Computed values

compound & symmetry & functional & remark & highest-frequency Γ mode without LO–TO splitting [cm^-1] \\
\hline
TaRuAs & F-43m & PET-MAD-S 1.6+D3(BJ) (machine-learned potential) & without LO-TO splitting & 253 \\